Simulation summary

| compound | space group | theory | result |
|---|---|---|---|
| tetragonal RbErTe4 | P4/nbm | r2SCAN+rVV10 shifted to the HSE06 gap | refractive index extrapolated to infinite wavelength 3.04; high-frequency dielectric constant ε_∞ 9.26; 589 nm refractive index 4.24; double refraction at long wavelengths 0.932; optical birefringence at 589 nm 2.279; direct absorption onset at α = 1 μm⁻¹ 1.90 eV |
| RbPbMoF6 | Imma | r2SCAN+U shifted to the HSE06 gap | refractive index extrapolated to infinite wavelength 1.63; high-frequency dielectric constant ε_∞ 2.66; 589 nm refractive index 1.66; double refraction at long wavelengths 0.033; optical birefringence at 589 nm 0.038; Abbe number (ν_d) 33 |
| tetragonal NaAgFeF6 | P42nm | r2SCAN+U shifted to the HSE06 gap | refractive index extrapolated to infinite wavelength 1.70; high-frequency dielectric constant ε_∞ 2.88; 589 nm refractive index 1.98; double refraction at long wavelengths 0.095; optical birefringence at 589 nm 0.326; direct absorption onset at α = 1 μm⁻¹ 2.18 eV |
| triclinic C14H24N6Rb2 | P-1 | r2SCAN+rVV10 shifted to the HSE06 gap | refractive index extrapolated to infinite wavelength 1.94; high-frequency dielectric constant ε_∞ 3.77; 589 nm refractive index 1.96; double refraction at long wavelengths 0.673; optical birefringence at 589 nm 0.728; direct absorption onset at α = 1 μm⁻¹ 1.37 eV |
| orthorhombic MgZn2S3 | Imm2 | r2SCAN shifted to the HSE06 gap | refractive index extrapolated to infinite wavelength 2.17; high-frequency dielectric constant ε_∞ 4.72; 589 nm refractive index 2.25; double refraction at long wavelengths 0.010; optical birefringence at 589 nm 0.012; Abbe number (ν_d) 21 |
| monoclinic Ba4SbPCl2 | P2/m | r2SCAN+rVV10 shifted to the HSE06 gap | refractive index extrapolated to infinite wavelength 2.44; high-frequency dielectric constant ε_∞ 5.96; 589 nm refractive index 2.71; double refraction at long wavelengths 0.032; optical birefringence at 589 nm 0.227; direct absorption onset at α = 1 μm⁻¹ 1.44 eV |
| monoclinic MnNBr3 | C2/m | r2SCAN+U+rVV10 shifted to the HSE06 gap | refractive index extrapolated to infinite wavelength 2.09; high-frequency dielectric constant ε_∞ 4.38; double refraction at long wavelengths 0.656; optical birefringence at 589 nm 0.865; direct absorption onset at α = 1 μm⁻¹ 1.60 eV; calculated onset–gap separation (E_onset − E_gap) 0.05 eV |
| C3H8N2O | P21/c | r2SCAN+rVV10 shifted to the HSE06 gap | refractive index extrapolated to infinite wavelength 1.57; high-frequency dielectric constant ε_∞ 2.47; 589 nm refractive index 1.59; double refraction at long wavelengths 0.084; optical birefringence at 589 nm 0.087; Abbe number (ν_d) 56 |